Calculated properties

trigonal ZnMg5Se3Te3 (P3m1), -1.5% equibiaxial strain in (11-20) by HLE17 -> calculated smallest direct gap 2.552 eV
triclinic C7H6FN3O4S2 (P1), +2.4% equibiaxial strain in (001) by B1WC -> calculated smallest direct gap 4.753 eV
rhombohedral Bi2Au3KRb2 (R-3m), sheared by +1.5% between the [0001] and [11-20] axes by TPSSh -> calculated smallest direct gap 1.603 eV
orthorhombic ordered Hg0.4Cd0.6Se0.8Te0.2 (Imm2), +2% equibiaxial strain in (100) by SOGGA11 -> calculated smallest direct gap 0.635 eV